When tetragonal Cs3 H5 Mn1 (I4/mcm) is calculated with r²SCAN, the magnetic moment is 0.00 μB/atom.

When monoclinic Bi1 O2 Tl1 (C2/c) is calculated with MPB, on r2SCAN with the gap of HSE06, the least pitch of two waveguides at 633 nm is 761 nm.

We ran r2SCAN+U on NiCr2O7 (P21/c) and found that its formation energy is -1.52 eV/atom.

When the (101) surface of LaSiAs2P (P21) is calculated with r²SCAN, the surface energy is 0.59 J/m2.

When hexagonal Cu3 O19 Ta7 (P6_3/m) is calculated with r2SCAN+U, harmonic, the lowest optical phonon at Γ (negative if imaginary) by r2SCAN+U is -5 cm⁻¹, the lowest phonon among the waves that double the cell (negative if imaginary) by r2SCAN+U is -5 cm⁻¹ and the most imaginary phonon (negative, or 0 if there is none) by r2SCAN+U is -26 cm⁻¹.

When CsRbInSb2 (Pnma) is calculated with r2SCAN+rVV10, the shear modulus is 6 GPa and the Young's modulus is 16 GPa.

We ran r²SCAN on Y3Zn2Al2Si4As (R3m) and found that its theoretical band gap is 0.00 eV.

We ran Boltzmann equation in PET-MAD, on a structure that the potential relaxed and DFT didn't on tetragonal As2 Cd1 Mg2 (I4_1/acd) (temperature: 300) and found that its share of the lattice thermal conductivity that is tunnelling between modes at 300 K by the Boltzmann equation in a learned potential is 27.24 %, its share of the heat-carrying phonons' scattering that is by four-phonon collisions at 300 K by the Boltzmann equation in a learned potential is 6.5 %, its free path beyond which half of the heat is carried at 300 K by the Boltzmann equation in a learned potential is 93.3 nm, its lattice thermal conductivity along a at 300 K by the Boltzmann equation in a learned potential is 0.90 W/(m K), its lattice thermal conductivity along b at 300 K by the Boltzmann equation in a learned potential is 0.90 W/(m K) and its lattice thermal conductivity along c at 300 K by the Boltzmann equation in a learned potential is 0.98 W/(m K).

We ran r2SCAN+U on CsNa2Mo3O6 (P-3m1) and found that its magnetic moment is 0.00 μB/atom.

We ran GGA-PBEsol on monoclinic C3 Mo2 Nb2 (C2/m) and found that its logarithmic mean energy of the phonons that couple is 25.6 meV, its London penetration depth without defects is 60 nm, its coherence length without defects is 63 nm, its spread of the superconducting gap over the Fermi surface is 61 % and its product of λ and the phonons' mean square energy is 957 meV².

When Sc4Tc3Ni (Im-3m) is calculated with anisotropic Eliashberg theory in PBEsol, the superconducting temperature by anisotropic Eliashberg theory is 10.1 K.

When monoclinic Cu2 O2 Pb1 (C2/c) (temperature: 600, bands: hse06, carriers: holes, doping: 19) is calculated with AMSET without the carriers' screening of phonons (r2SCAN's bands fitted to HSE06's, with spin-orbit coupling), the mobility of holes at 600 K by AMSET is 1 cm²/(V s), the mobility of holes at 600 K by AMSET along the second-best axis is 1 cm²/(V s), the share of polar phonons in the pure crystal's scattering of holes at 600 K is 96 %, the rate at which polar phonons scatter holes in the pure crystal at 600 K is 485.1 per ps, the mobility with 10¹⁹ holes per cm³ at 600 K by AMSET is 1 cm²/(V s) and the conductivity with 10¹⁹ holes per cm³ at 600 K by AMSET is 2 S/cm.